Calculated properties

[DFT-PBEsol] Mg5STe3Se in Cm: conduction-band effective mass = 0.20 m_0
[r²SCAN+rVV10] Ta₂Cr₂O₁₁ in R3̄m (remark: doubtful): conduction-band effective mass = 1.25 m_0
[DFT-PBEsol] RbNiInCl₆ in P312 (remark: doubtful): conduction-band effective mass = 8.85 m_0
[GFN1-xTB (tight binding)] SnSi2N4 in Pm: conduction-band effective mass = 0.92 m_0
[HISS] NaMg₂InSe₄ in I4̄2m: conduction-band effective mass = 0.23 m_0
[DFT-r2SCAN] In₂Al₃P₄As in Imm2 (remark: doubtful): conduction-band effective mass = 0.34 m_0
[DFT-PBEsol] MgZn₃W₄O₁₆ in C2: conduction-band effective mass = 1.56 m_0
[DFT-r2SCAN] Zn₆Te₅Se in I222: conduction-band effective mass = 0.09 m_0
[DFT-PBEsol] Sc2InAl2N5 in Imm2: conduction-band effective mass = 0.41 m_0
[DFT (LDA)] Cs2CdAsH in P21/m: conduction-band effective mass = 0.34 m_0
[optB88-vdW] CsMgAgS₂ in Cmme (remark: doubtful): conduction-band effective mass = 0.56 m_0
[PBEsol+D3] HgZnCd2S4 in Amm2: conduction-band effective mass = 0.09 m_0
[DFT-PBEsol] K₄In₃GaS₈ in P1: conduction-band effective mass = 0.32 m_0
[DFT-r2SCAN] InAl₄Sb₅ in Imm2 (remark: doubtful): conduction-band effective mass = 0.29 m_0
[DFT-r2SCAN] Cd₂Si₂PAs₃ in C2: conduction-band effective mass = 0.12 m_0
[HISS] HfZr₂TiS₈ in Pm (remark: doubtful): conduction-band effective mass = 0.70 m_0
[SG4] Ge₂STe in Pmc2₁, nanosheet, 2-layer stack (remark: doubtful: the result may have an error that comes from the set-up or the analysis): conduction-band effective mass = 0.51 m_0
[MS2] SrSb₂O₆ in C2/m: conduction-band effective mass = 0.40 m_0
[DFT (LDA)] Te₂Se in R3m, nanosheet, 2-layer stack: conduction-band effective mass = 0.08 m_0
[DFT-r2SCAN] Cs2CuAuBr6 in I4/mmm: conduction-band effective mass = 0.33 m_0
[LMBJ] Ba2SrBi2 in P-3m1: conduction-band effective mass = 0.46 m_0
[DFT-HSE06] Mg2Zn2Se3Te in Cm: conduction-band effective mass = 0.17 m_0
[DFT-HSE06] Li₂TlAsSe₄ in I4̄2m: conduction-band effective mass = 0.88 m_0
[DFT-r2SCAN] Sb₆S₄Te₅ in C2/m: conduction-band effective mass = 0.21 m_0